Simulation summary

| formula | space group | theory | magnetization M [μB/atom] |
|---|---|---|---|
| tantalum vanadium oxide (TaVO$_4$) | #109 | r2SCAN+U | 0.33 |